First-principles data

Formula & Space group & Method & Remark & Electron effective mass [m_e] \\
\hline
CdMg4S4Se & I-4m2 & r2SCAN & - & 0.27 \\
PbYAgS$_2$Se & No. 63 & r2SCAN+rVV10+SOC & - & 0.50 \\
Cs$_2$LiSb & No. 216 & optB88-vdW & - & 0.16 \\
GaPOS$_3$ & No. 1 & r2SCAN & doubtful & 0.79 \\